Simulation summary

Q: What does DFT (PBEsol) give for Ruddlesden-Popper-type Sr3Ti2O7 ((001) film at +1% biaxial strain, space group Fmm2, the ideal Ruddlesden-Popper cell's axes a ≤ b) (remark: not checked against measurements; functionals disagree on whether it's polar; its symmetry isn't settled)?
A: The mean polar displacement Δ_Ti along a is 0.027 Å, the mean Ti polar displacement along the b axis is 0.027 Å and the average Ti polar off-centering along c is 0.000 Å.

Task: estimate the DFT (r2SCAN) result for P42/nmc tetragonal ZrO2, Y on 12.5% of cation sites, compensating O vacancies on 3.12% of O sites (clamped to the polar phase's (111) plane at 0% biaxial strain, in its own lowest orientation, one quasi-random Zr28Y4O62 cell) (remark: not checked against measurements; the tetragonal cell is distorted, and is tetragonal only on average).
Answer: average high-frequency dielectric constant ε∞ 4.90

Q: What does hybrid DFT (HSE06) give for Si on N's site next to a vacancy of N in β-Si3N4 [P63/m] (on the N site with 3 Si neighbours at a mean 1.73 Å and the N site with 3 Si neighbours at a mean 1.74 Å, net spin 1 μB at charge +1 and 0 μB at charge 0, in a metastable form at charge 0)?
A: The (1+/0) donor level above the valence band is 1.99 eV and the donor ionization energy (1+/0) is 3.78 eV.

Q: What does DFT-LDA give for wurtzite AlN with Mg on 8.33% of the cation sites and Ti on 8.33% of the cation sites ((0001) film at 0% biaxial strain, one quasi-random Al40Mg4Ti4N48 cell) (remark: the same calculation in HSE06 missed its lab check)?
A: The computed band gap (counting any defect levels) is 2.0 eV.

Task: estimate the DFT (PBEsol) result for N/graphene (single adatom) (remark: not checked against measurements).
Answer: adsorption energy relative to the free atom (negative = bound) -1.219 eV

Q: What does transition-state theory on r²SCAN+rVV10 (no better than guessing on published processes) give for the initial uptake of tricarbonyl(1,3-cyclohexadiene)ruthenium after the inhibitor bis(dimethylamino)dimethylsilane (100 Pa; a layer with a one-molecule gap in each cell wherever it stays) on clean TiN(100) vs. amorphous Si3N4 (4.3 NH2/nm², 4.3 NH/nm²) (precursor at 10 Pa) (remark: this method missed its lab check on sticking probabilities; first steps on ideal surfaces, not a film's selectivity; one patch of a glass that a learned potential made; the limits are for a further step that takes 1 s or no time; the slab has a lower form; this approach missed its lab check on selectivity; uptake on TiN(100) is rough)?
A: The lower-bound estimate of the decadic logarithm of the uptake-rate ratio of TiN(100) to Si3N4 at 350 °C is 9.8 and the upper bound on log10(r_TiN(100)/r_Si3N4) at 350 °C is 11.9.

Q: What does HISS give for an O vacancy with added H near the interface of amorphous Al2O3 on amorphous InGa3Zn2O8 (0.8 Å into the amorphous InGa3Zn2O8 from interface 2) (remark: one site in one model; one charge is only metastable; the passivant doesn't stay bonded at the defect; includes a wider rearrangement of the stack; the same calculation in HSE06 missed its lab check)?
A: The trap energy ET − EV for the +3/+2 transition, with respect to the a-InGa3Zn2O8 valence band is 5.75 eV.

Task: estimate the DFT (r2SCAN) result for wurtzite ZnO ((0001) film at +3% biaxial strain) (remark: not checked against measurements).
Answer: electromechanical coupling coefficient k_t² 17.5 %